Calculated properties

YInN [P3m1], (4+4) SL / r2SCAN / V/N 19 Å³ per atom
Cd5Y [Cmmm] / r2SCAN / V/N 23 Å³ per atom